formula & functional & remark & activation energy for adatom exchange with a surface atom [eV] \\
\hline
single adatom of Ru on the Cu(111) substrate capped with one pseudomorphic Al layer & RPBE & not checked against measurements; the adatom is metastable, as it's lower once it enters or rearranges the surface; it may sink or react before it hops; the adatom is partly embedded, or the surface buckles under it; the added element's arrangement is assumed & 0.007 \\